DFT results

- Pb3GeO5 (No. 4), mobile holes (h⁺): r²SCAN with spin–orbit coupling max. power factor/τ (T = 300 K) 7.8 ×10¹⁰ W/(m K² s), max. power factor/τ (T = 600 K) 16 ×10¹⁰ W/(m K² s), max. power factor/τ (T = 900 K) 21 ×10¹⁰ W/(m K² s)
- Al4MgO7 (No. 15), electron transport: HSE06 with spin–orbit coupling max. power factor/τ (T = 300 K) 2.7 ×10¹⁰ W/(m K² s), max. power factor/τ (T = 600 K) 7.4 ×10¹⁰ W/(m K² s), max. power factor/τ (T = 900 K) 13 ×10¹⁰ W/(m K² s)
- sodium trichloromercurate (No. 62), mobile holes (h⁺): r²SCAN with spin–orbit coupling max. power factor/τ (T = 300 K) 6.7 ×10¹⁰ W/(m K² s), max. power factor/τ (T = 600 K) 9.9 ×10¹⁰ W/(m K² s), max. power factor/τ (T = 900 K) 13 ×10¹⁰ W/(m K² s)
- AgZn2GaS4 (I-42m), electrons: HSE06 with spin–orbit coupling max. power factor/τ (T = 300 K) 1.8 ×10¹⁰ W/(m K² s), max. power factor/τ (T = 600 K) 4.9 ×10¹⁰ W/(m K² s), max. power factor/τ (T = 900 K) 8.8 ×10¹⁰ W/(m K² s)
- ordered W0.5Mo0.5Se2 (No. 35), electron transport: HSE06 with spin–orbit coupling max. power factor/τ (Seebeck magnitude ≥ 100 μV/K, T = 300 K) 16 ×10¹⁰ W/(m K² s)
- stannite copper magnesium tin sulfide, electron transport: r²SCAN with spin–orbit coupling (remark: The undoped crystal's own electrons and holes change the coefficient by 10 μV/K or more up to 10¹⁸ per cm³ at 900 K, and the second set's often at heavier doping and lower temperature too. Those values hang on the gap, and on giving electrons and holes the same relaxation time. r2SCAN usually makes a gap too narrow. HSE06 gives these bands a gap of 1.47 eV) max. power factor/τ (T = 300 K) 2.2 ×10¹⁰ W/(m K² s), max. power factor/τ (T = 600 K) 8.5 ×10¹⁰ W/(m K² s), max. power factor/τ (T = 900 K) 17 ×10¹⁰ W/(m K² s)
- La3AsS6 (No. 36), mobile holes (h⁺): HSE06 with spin–orbit coupling max. power factor/τ (T = 300 K) 11 ×10¹⁰ W/(m K² s), max. power factor/τ (T = 600 K) 16 ×10¹⁰ W/(m K² s), max. power factor/τ (T = 900 K) 16 ×10¹⁰ W/(m K² s)
- Y2SiO4Se (No. 57), electron transport: r²SCAN with spin–orbit coupling max. power factor/τ (T = 300 K) 10 ×10¹⁰ W/(m K² s), max. power factor/τ (T = 600 K) 24 ×10¹⁰ W/(m K² s), max. power factor/τ (T = 900 K) 31 ×10¹⁰ W/(m K² s)